At the GGA-PBEsol level, Pb7SnS4Se4 (Cmmm) shows a volume of 26.7 Å³/atom.